WO3 (Cmcm) by PBE+D3(BJ) => density 5.895 g/cm³, mean distance to the nearest neighbour 1.812 Å, lattice constant a 3.785 Å, lattice constant b 9.674 Å, lattice constant c 7.134 Å, mean distance from the W site to its 4 nearest neighbours 1.856 Å; vs experiment: WO3 (P21/c): density 7.16 g/cm³